{"compound": "OH-terminated amorphous SiO2 (4.1 OH nm⁻²)", "system": "reaction O-H* + WF6 → O-WF5* + HF (first ligand exchange), calculated in a cell of 1.45 square nanometers", "method": "HSE06-D3(BJ)//r²SCAN+rVV10", "remark": "r2SCAN+rVV10 missed its lab check on barriers; one patch of a glass that a learned potential made", "E_a (largest rise from a local minimum to a saddle point) [eV]": 0.75, "barrier height measured from the separated reactants [eV]": 0.10, "E_b,rev (largest rise from a minimum to a transition state) [eV]": 0.51}
{"compound": "Ge(110), with one F on each top Ge atom", "system": "etch step (*Ge)GeF3 + *Ge-F → *Ge + *Ge + GeF4(g) (GeF4 leaving, with a neighbour's F; once the site has reacted with 2 F2), 1.36 nm² cell", "method": "HSE06-D3(BJ)//r²SCAN+rVV10 with a ωB97M-V cluster correction", "remark": "r2SCAN+rVV10 missed its lab check on barriers", "reaction barrier height [eV]": 1.11}
{"compound": "β-Si3N4(0001) with respective NH2 and NH surface densities of 6.0 and 6.0 nm⁻²", "system": "reaction N-H* + BEt3 → N-BEt2* + C2H6 (first ligand exchange), calculated in a cell of 1.50 square nanometers", "method": "HSE06-D3(BJ)//r²SCAN+rVV10", "remark": "r2SCAN+rVV10 missed its lab check on barriers", "activation energy E_a measured from the adsorbed state [eV]": 1.58, "barrier height measured from the separated reactants [eV]": 0.53, "reverse barrier from the adsorbed products [eV]": 2.33, "overall E_a (max. rise from any state to a later state, incl. desorption) [eV]": 1.58}
{"compound": "H/Si(001)-(2×1), H-covered everywhere but the reaction site", "system": "reaction GeH3CH3(g) → GeH2CH3* + H* (dissociative adsorption) at neighbouring atoms of two dimers in one row (bare Si and bare Si), cell cross-section 2.36 nm² parallel to the surface", "method": "RPBE//r²SCAN+rVV10", "remark": "r2SCAN+rVV10 missed its lab check on barriers", "E_a from the adsorbed state [eV]": 0.03, "E_TS − E(separated reactants) [eV]": 0.02, "barrier for the reverse reaction [eV]": 2.12}